With r²SCAN, we obtain for TiTc4Al in #65 a magnitude of the Al quadrupole coupling constant of 1.96 MHz and an Al NQR frequency ν_NQR (highest line) of 0.585 MHz. With r²SCAN, we obtain for VMo14Cr in #123 a magnitude of the Cr quadrupole coupling constant of 1.13 MHz and a Cr NQR frequency ν_NQR (highest line) of 0.567 MHz. With r2SCAN+U, we obtain for CuV2Te2O10 in #2 a magnitude of the V quadrupole coupling constant of 5.66 MHz, a V NQR frequency ν_NQR (highest line) of 1.19 MHz, a principal EFG component Vzz at the Te site of -47.5 ×10²¹ V/m² and a Te-site field-gradient asymmetry parameter of 0.24. With r²SCAN, we obtain for Sc3Ir2In3 in #189 a magnitude of the In quadrupole coupling constant of 185 MHz and an In NQR frequency ν_NQR (highest line) of 29.2 MHz. With r²SCAN, we obtain for CaPd2Sb2 in #139 a magnitude of the Pd quadrupole coupling constant of 14.9 MHz, a Pd NQR frequency ν_NQR (highest line) of 4.46 MHz, a principal EFG component Vzz at the Sb site of 16.7 ×10²¹ V/m², a Sb-site field-gradient asymmetry parameter of 0.00, a magnitude of the Sb quadrupole coupling constant of 220 MHz and a Sb NQR frequency ν_NQR (highest line) of 66.0 MHz. With r²SCAN, we obtain for Ba2ReO3N in Cmcm a magnitude of the Re quadrupole coupling constant of 429 MHz, a Re NQR frequency ν_NQR (highest line) of 115 MHz, a principal EFG component Vzz at the N site of -2.54 ×10²¹ V/m², a N-site field-gradient asymmetry parameter of 0.94, a magnitude of the N quadrupole coupling constant of 1.26 MHz and a N NQR frequency ν_NQR (highest line) of 1.24 MHz. Calculations on K2NaIrO4 in #82 with r²SCAN yield a magnitude of the O quadrupole coupling constant of 1.70 MHz and an O NQR frequency ν_NQR (highest line) of 0.485 MHz. Calculations on CoSbP in #14 with r²SCAN yield a magnitude of the Sb quadrupole coupling constant of 128 MHz, a Sb NQR frequency ν_NQR (highest line) of 37.0 MHz, a principal EFG component Vzz at the P site of -6.35 ×10²¹ V/m² and a P-site field-gradient asymmetry parameter of 0.31. With r²SCAN, we obtain for Sr2CoCuP2 in #187 a magnitude of the Co quadrupole coupling constant of 91.5 MHz, a Co NQR frequency ν_NQR (highest line) of 17.7 MHz, a principal EFG component Vzz at the Cu site of 13.0 ×10²¹ V/m², a Cu-site field-gradient asymmetry parameter of 0.01, a magnitude of the Cu quadrupole coupling constant of 69.3 MHz and a Cu NQR frequency ν_NQR (highest line) of 34.6 MHz. With r2SCAN+U, we obtain for Mg2MnAsO6 in #1 a magnitude of the As quadrupole coupling constant of 62.9 MHz and an As NQR frequency ν_NQR (highest line) of 31.5 MHz. Calculations on vanadyl molybdate in #8 with r2SCAN+U+rVV10 yield a magnitude of the Mo quadrupole coupling constant of 8.18 MHz and a Mo NQR frequency ν_NQR (highest line) of 2.40 MHz. With r²SCAN, we obtain for Nb5ZnB2 in I4/mcm a magnitude of the B quadrupole coupling constant of 0.466 MHz and a B NQR frequency ν_NQR (highest line) of 0.235 MHz. With r2SCAN+rVV10, we obtain for SrSmCuTe3 in #63 a magnitude of the Cu quadrupole coupling constant of 3.32 MHz and a Cu NQR frequency ν_NQR (highest line) of 1.86 MHz. Calculations on Ce2TaMoN6 in #14 with r²SCAN yield a magnitude of the Mo quadrupole coupling constant of 2.35 MHz and a Mo NQR frequency ν_NQR (highest line) of 0.695 MHz. With r²SCAN, we obtain for scheelite-type ScVO4 in I41/a a magnitude of the V quadrupole coupling constant of 8.36 MHz, a V NQR frequency ν_NQR (highest line) of 1.79 MHz, a principal EFG component Vzz at the O site of 3.18 ×10²¹ V/m², an O-site field-gradient asymmetry parameter of 0.73, a magnitude of the O quadrupole coupling constant of 1.97 MHz and an O NQR frequency ν_NQR (highest line) of 0.545 MHz. Calculations on BaSbTeO6 in P312 with r²SCAN yield a magnitude of the Sb quadrupole coupling constant of 40.1 MHz, a Sb NQR frequency ν_NQR (highest line) of 12.0 MHz, a principal EFG component Vzz at the Te site of 2.71 ×10²¹ V/m², a Te-site field-gradient asymmetry parameter of 0.00, a principal EFG component Vzz at the O site of 9.51 ×10²¹ V/m² and an O-site field-gradient asymmetry parameter of 0.74.